DFT results

conversion of adsorbed AlH(CH3)2 and adsorbed RuCl4 into adsorbed AlH(CH3)2Cl and adsorbed RuCl3 on Al-terminated RuAl(100) by rev-vdW-DF2 -> Ru-Cl distance in the transition state (breaking bond) 3.01 Å, Al-Cl distance in the transition state (forming bond) 3.71 Å, magnitude of the transition state's imaginary frequency (rigid slab) 119 cm-1, net Bader charge on the adsorbate in the transition state -3.40 e, zero-point correction to the forward barrier 0.00 eV